DFT results

formula & space group & system & method & remark & result & lab value \\
\hline
Li$_2$BeSiO$_4$ & Pc & +2.25% strain along [010], no Poisson relaxation & optB88-vdW & - & strain energy per atom 2.160 meV atom⁻¹; applied uniaxial stress (σ > 0 for tension) 3.424 GPa & - \\
Sn2GeC & Pmm2 & - & DFT (PBE) & doubtful & density of states N(E) averaged over approximately E$_F$ ± 0.2 eV 0.346 states/eV per atom; mean carrier speed at the Fermi energy 6.717 10⁵ m/s & - \\
W$_2$S$_3$Se & Pmc2$_1$ & - & DFT (LDA) & doubtful: it includes the strain energy of another functional's geometry & ΔE relative to the Pmn21 configuration -0.341 meV atom⁻¹ & - \\
InGaS$_3$ & R32 & - & DFT (PBEsol) & doubtful: it includes the strain energy of another functional's geometry & formation energy from the elements -0.55 eV per atom & - \\
Cd$_2$TeS & P4/mmm & - & DFT (PBEsol) & - & volumetric mass density 6.761 g cm⁻³; avg. NN distance r$_{NN}$ 2.866 Å; lattice parameter along the a axis 4.054 Å; c 5.747 Å; average Cd-site bond length (6 nearest neighbors) 2.869 Å & - \\
Si$_3$GeSn$_2$ & Imm2 & -1.6% strain applied along the [001] axis & DFT (PBEsol) & - & density of states N(E) averaged over approximately E$_F$ ± 0.2 eV 0.085 states/eV per atom; strain energy per atom 1.490 meV atom⁻¹; applied uniaxial stress (σ > 0 for tension) -1.189 GPa & - \\
MgY$_2$NiCd & Cmmm & - & PET-OMat-S (machine-learned potential) & - & volume per atom 23.4 Å³/atom & - \\
PbSe & Cmcm & - & hybrid DFT (HSE06) & - & theoretical band-gap energy 1.26 eV & PbSe (Fm-3m): band gap = 0.27 eV (approximate) \\